Simulation summary

formula, symmetry, system, theory, result
La3Ag2Al, #164, -, PBEsol, ρλ perpendicular to the c-axis 17.70 10⁻¹⁶ Ω m²; c-axis resistivity–mean free path product 16.80 10⁻¹⁶ Ω m²; polycrystalline Poisson's ratio ν (Hill average) 0.394; polycrystalline longitudinal sound velocity 3.225 km s⁻¹; polycrystalline transverse sound velocity 1.348 km s⁻¹; Debye temperature from elastic constants 152.3 K
Ta2SiC, #166, -, r2SCAN, ρλ perpendicular to the c-axis 6.762 10⁻¹⁶ Ω m²; c-axis resistivity–mean free path product 8.769 10⁻¹⁶ Ω m²
NiRu2, #164, on the lattice of NiCu2, PBEsol, ρλ perpendicular to the c-axis 3.546 10⁻¹⁶ Ω m²; c-axis resistivity–mean free path product 4.524 10⁻¹⁶ Ω m²
ZrAuAl2, P4/mmm, on the lattice of ZrAuGa2, PBEsol, ρλ perpendicular to the c-axis 14.09 10⁻¹⁶ Ω m²; c-axis resistivity–mean free path product 10.95 10⁻¹⁶ Ω m²
face-centered cubic Ir, -, "-2.25% uniaxial strain along [111], other dimensions held", PBEsol, ρλ perpendicular to the c-axis 3.593 10⁻¹⁶ Ω m²; c-axis resistivity–mean free path product 3.793 10⁻¹⁶ Ω m²; elastic strain energy 17.56 meV per atom; tension-positive uniaxial stress -18.57 GPa
Mo2Ge, #164, -, PBEsol, ρλ perpendicular to the c-axis 6.671 10⁻¹⁶ Ω m²; c-axis resistivity–mean free path product 5.205 10⁻¹⁶ Ω m²
Ir2CuAl, #99, on the lattice of Ag2CuAl, r2SCAN, ρλ perpendicular to the c-axis 7.274 10⁻¹⁶ Ω m²; c-axis resistivity–mean free path product 33.32 10⁻¹⁶ Ω m²
Lu2SiSe, #166, -, r2SCAN, ρλ perpendicular to the c-axis 46.97 10⁻¹⁶ Ω m²